According to transition-state theory on r2SCAN+rVV10, the reaction N-H* + Ru(EtCp)2 → N-Ru(EtCp)* + EtCpH (Ru(EtCp)2 = bis(ethylcyclopentadienyl)ruthenium) at a full inhibitor layer of hexafluoroacetylacetone (enol) (bound by Hhfac + NH2* → C5HO2F6* + NH3; 1.7 per nm²) on amorphous Si3N4 with 4.3 NH2 and 4.3 NH per nm² (1.16 nm² cell, gas at 10 Pa) (remark: not checked against measurements; its edge-sharing tetrahedra may be unusually reactive; one patch of a glass that a learned potential made; the slab has a lower form; with estimated vibrations) has a log10 of the site-normalized net reaction rate in s⁻¹ at 150 °C, with competing channels neglected of -35.9, a log10 of the site-normalized net reaction rate in s⁻¹ at 250 °C, with competing channels neglected of -28.3 and a log10 of the site-normalized net reaction rate in s⁻¹ at 350 °C, with competing channels neglected of -23.2. According to HSE06 (relaxed in HSE06), H interstitial in 2:2:1 (In:Ga:Zn) amorphous In-Ga-Zn oxide (168-atom supercell, sample 6, E<sub>F</sub> at the CBM, referenced to ½H<sub>2</sub>) (remark: a learned potential made the glass; not checked against measurements; includes a lasting rearrangement of the glass) has a formation energy E<sub>f</sub> at the most favorable site for OH with two neighboring trapped electrons at charge -1 of -0.04 eV. According to RPBE ΔSCF on r2SCAN+rVV10 geometries, a Si atom (in C6H15NSi; bonded to H and N, and to 2 Ru and Al of the surface) of reacted SiH3(NiPr2) (split into C6H15NSi (on Al and Ru) and 2 × H (on Ru)) on pristine RuAl (110) facet (1.00 nm⁻² coverage) (remark: not checked against measurements; other products may be lower) has a Si 2p3/2 CLS (reference: Si bonded to 3 H and N in SiH<sub>3</sub>(NiPr<sub>2</sub>) gas, WF of the adsorbate-free surface added) of -1.96 eV. According to PBEsol + Boltzmann transport with a constant mean free path, Ta<sub>4</sub>AlC<sub>3</sub> MAX phase (crystal structure from r2SCAN) (remark: not checked against measurements) has a [ρ(B) − ρ(0)]/ρ(0) (orbital, B ⊥ J, mean of three axes, Bλ = 100 T nm) of 2.1 %, a [ρ(B) − ρ(0)]/ρ(0) (orbital, B ⊥ J, mean of three axes, Bλ = 1000 T nm) of 48 %, a longitudinal orbital magnetoresistance Δρ/ρ at Bℓ = 100 T nm, averaged over three axes of 1.0 % and a longitudinal orbital magnetoresistance Δρ/ρ at Bℓ = 1000 T nm, averaged over three axes of 16 %. According to PBEsol + Boltzmann transport, Cu3Au-type Mg<sub>3</sub>In (remark: the same calculation in r2SCAN missed its lab check) has a phonon-limited electrical resistivity at 295 K of 5.86 μΩ-cm, a phonon-limited electrical resistivity at 373 K of 7.51 μΩ-cm and a phonon-limited electrical resistivity at 673 K of 13.7 μΩ-cm. According to ωB97M-V//ωB97X-D3(BJ), the IrCl(NH2)⁻ + Cl dissociation channel of isolated IrCl2(NH2)⁻ (remark: not checked against measurements) has a 0 K dissociation energy of 3.30 eV. At the B3LYP-D4/C-PCM level, the second transition state in the aqueous oxidation of the Si-H bond of SiH(SiH3)2-H (a cluster model of silicon) by H2O2 (3 further explicit waters, etchant at 1 mol/L, multistep oxidation; at this point: H-O forms, Si-H breaks and O-O breaks) shows a Si–H_LG distance (LG: leaving group) of 1.551 Å and a magnitude of the imaginary frequency ν‡ of 558 cm⁻¹. According to r2SCAN+rVV10, a surface Cu atom (bonded to 9 Cu, and to As of the adsorbate; level with the adsorbate-free surface's top heavy atom) beside intact adsorbed AsCl3 on pristine copper (111) substrate (1.14 nm⁻² coverage) (remark: at best metastable, as a reacted form is lower) has a shortest Cu–Cu bond length of 2.48 Å, a largest bond length d(Cu–Cu) of 2.58 Å and a Cu(surface)-As(adsorbate) bond distance of 2.32 Å. According to HSE06, In/Ta co-substituted HfO<sub>2</sub> (monoclinic, P21/c) with cation fractions of 3.12% and 3.12%, respectively (relaxed lattice parameters and positions (zero stress), one Hf<sub>30</sub>InTaO<sub>64</sub> SQS, no configurational averaging) has a mean static dielectric constant at fixed strain of 17.2, a lowest principal static κ at fixed strain of 14.5, an intermediate principal value of the clamped static dielectric tensor of 17.7 and an ε<sub>max</sub>^S (static, largest principal value) of 19.5. At the PBE0-D3(BJ)//ωB97X-D3(BJ) level, the gas-phase ion-pair formation e⁻ + Hf(SiH3)4 → Hf(SiH3)3⁺ (rearranged) + SiH3⁻ + e⁻ (remark: not checked against measurements) shows a thermodynamic threshold (T = 0 K) of 7.83 eV. At the rev-vdW-DF2//r2SCAN+rVV10 level, the reaction [C5H7O2]* + Mo(C6H6)2 → [C5H7O2]Mo(C6H6)* + C6H6 at a full inhibitor layer of acetylacetone (enol) (bound by Hacac + OH* → C5H7O2* + H2O; 3.6 per nm²), less one molecule per cell, on amorphous Al<sub>2</sub>O<sub>3</sub> surface with an OH density of 7.2 nm⁻² (1.11 nm² periodic slab model) (remark: not checked against measurements; a structure isn't fully relaxed; one patch of a glass that a learned potential made; the slab has a lower form) shows a reaction energy before product desorption, relative to the separated reactants of 0.62 eV and an overall reaction energy, separated reactants to separated products of 0.85 eV. According to HSE06-D3(BJ)//r2SCAN+rVV10, the reaction O-H* + MoCl5 → O-MoCl4* + HCl at a full inhibitor layer of (dimethylamino)trimethylsilane (bound by SiMe3(NMe2) + H* → SiC3H9* + C2H7N; 2.8 per nm²) on Cu<sub>2</sub>O(100) with 5.6 bridging OH per 100 Å² (model for the native oxide on copper) (1.43 nm² periodic slab model) (remark: not checked against measurements; an unconfirmed saddle; its electronic state is in doubt; the adsorbed precursor is ionized, so this holds only at about one per cell) has a barrier height measured from the adsorbed state of 2.22 eV. At the PBEsol level, substitutional Al on the Si site at the Si-terminated CoSi<sub>2</sub>(111)/Ru(0001) coincidence interface (area per solute 0.86 nm², surface cell ratio 7:13, relative rotation 5.2°, residual Ru strain 2% / 2%) (remark: not checked against measurements; an idealized interface, with no sites tried inside the Ru) shows a segregation energy at the most stable site, relative to a substitutional site in bulk CoSi<sub>2</sub> (negative = favorable segregation) of -0.28 eV. At the RPBE//rev-vdW-DF2 level, atomic H on Cp-precovered Mo(110) (1.7 Cp/nm²) (periodic surface cell of 1.75 square nanometres) (remark: the same calculation in rev-vdW-DF2 missed its lab check on clean surfaces) shows a formation energy E<sub>f</sub> with respect to gaseous H<sub>2</sub> of -0.47 eV. At the r2SCAN level, Ga,F-codoped monoclinic ZrO<sub>2</sub> (P21/c) with Ga on 12.5% of cation sites and F on 6.25% of anion sites (relaxed lattice parameters and positions (zero stress), one Zr<sub>28</sub>Ga<sub>4</sub>O<sub>60</sub>F<sub>4</sub> SQS, no configurational averaging) (remark: not checked against measurements) shows a mean high-frequency relative permittivity of 4.63. At the r2SCAN on r2SCAN+rVV10 geometries level, one CO molecule in compacted amorphous SiO<sub>2</sub> (one supercell's bottleneck, ring window of 7 Si + 7 O atoms, centered 1.92 Å from the nearest atom of the guest-free host, minimum contact distance d(O–O) = 2.35 Å) (remark: not checked against measurements; the glass is a bond-switching model) shows a permeation energy barrier ΔE<sub>perm</sub> (top of the easiest pathway through the glass, with the free gas as zero) of 2.64 eV and an activation energy for diffusion, from the most stable site to the top of the easiest path through the glass of 2.12 eV.